Calculated properties

Task: estimate the r2SCAN+D4 result for Hg3Sb2Se3 (space group R3m, rhombohedral).
Answer: cell volume per atom 29.9 Å³/atom